DFT results

formula; symmetry; system; theory; result; observed
Sb2Te3; No. 62; -; r2SCAN+rVV10; compression modulus 24 GPa; Sb2Te3 (R-3m): bulk modulus 44.8 GPa (single crystal)
AlTb3; No. 166; -; r2SCAN meta-GGA; "mass density 7.77 g/cc; DOS(EF) 0.89 per eV per atom"; -
ScWC2; R-3m; -; time-dependent r2SCAN; energy loss at the strongest EEL peak by time-dependent density functional theory 23.5 eV; -
MoN2V(10-12) surface; No. 187; -; r2SCAN meta-GGA; specific surface energy 2.41 J/m^2; -
Al5Mg2Rh3; No. 166; -; r2SCAN meta-GGA; net magnetization 0.00 μB per atom; -
LiAl4O5(OH)3; Cm; -; r2SCAN meta-GGA; static dielectric constant ε0 9.3; -
CdGa18P18S; No. 1; -; r2SCANh; formation energy -0.53 eV/atom; -
CaGe2S2; No. 166; -; r2SCAN with spin-orbit coupling; E_inv (r2SCAN, negative for inverted bands) -0.19 eV; -
AgNbO3; No. 161; -; at 0 K, r2SCAN; "largest clamped electro-optic coefficient 34.49 pm/V; highest ratio of constant-strain n³r to relative permittivity along the field 12.53 pm/V; clamped Pockels figure of merit n³r maximised over direction 493.8 pm/V"; -
Sc2Ni6Ga; C2/m; -; r2SCAN, with independent particles; "optical constant k of the film at 193 nm 1.82; film RI at 193 nm 1.07"; -
BO9P2Ta; No. 9; -; r2SCAN meta-GGA; volume per atom 12.2 A^3/atom; -
AgCuHgSiTe4; No. 82; temperature: 600, bands: hse06, carriers: holes, doping: 19; r2SCAN's bands fitted to HSE06's (with spin-orbit coupling); band gap used in the calculation (HSE06 with spin-orbit coupling) 0.90 eV; -
Bi4O11SrTa2Te; No. 26; -; r2SCAN meta-GGA; "shear modulus μ 54 GPa; Young's modulus E 130 GPa"; -
In2S4Sr; No. 70; -; Meep, on r2SCAN with the gap of HSE06; "WGP extinction ratio at 193 nm 36.1 dB; wire-grid transmission for the passed polarisation at 193 nm 22 %"; -
MgO2Zn; No. 156; temperature: 300, grain: 20, mass of: Mg, mass: 65.4; Boltzmann equation in r2SCAN, with Mg's mass set to 65.4; "off-diagonal share of the phonon thermal conductivity at 300 K from r2SCAN Boltzmann transport with one atomic species assigned a different mass 0.19 %; four-phonon scattering fraction for heat-carrying modes at 300 K from the Boltzmann transport equation with r2SCAN and an altered atomic mass for one element 7.8 %; κ-weighted median phonon MFP at 300 K with mass substitution on one element (Boltzmann transport, r2SCAN meta-GGA) 102.9 nm; κL along a at 300 K (BTE, r2SCAN, one element's mass modified) 49.96 W/(m·K); κL along b at 300 K (r2SCAN, phonon BTE, modified mass for one element) 49.96 W/(m·K); lattice thermal conductivity along the c axis at 300 K (BTE, r2SCAN, one element's mass modified) 45.78 W/(m·K)"; -
HfNNbOS2; No. 160; -; r2SCAN+rVV10; "mass density 6.39 g/cc; energy relative to competing phases 84 meV/atom; cohesive energy 6.47 eV/atom"; -